InHgI [F-43m] by vdW-DF2 -> energy of formation -0.52 eV per atom
LT-PtTiGe, at 10 GPa by HSE06 -> calculated band gap 1.74 eV